Computed values

Crystal, Space group, Functional, Remark, Result, observed
tetragonal HHf7Hg2, #139, r2SCAN meta-GGA, -, volume 20 Å³/atom, -
orthorhombic Os2Pr, #40, r2SCAN+rVV10, 4f moments left out, net moment 0.0 μB/atom, Os2Pr (P63/mmc): saturation moment per atom 0.333 μB (0 K)